{"compound": "K2Cu2TiS4", "space_group": "No. 132", "method": "r2SCAN shifted to the HSE06 gap", "energy at which direct absorption first reaches 1 per micrometre [eV]": 2.98, "calculated optical absorption onset relative to Eg [eV]": 0.36, "energy at which direct absorption first reaches 10 per micrometre [eV]": 3.19, "α at 589 nm (direct transitions only) [per μm]": 0.00, "ideal solar cell efficiency for a 0.5 μm thick absorber with direct absorption only [%]": 4.4}
{"compound": "La2AsBr2", "space_group": "No. 164", "method": "r2SCAN+rVV10", "DOS at EF [per eV per atom]": 0.34}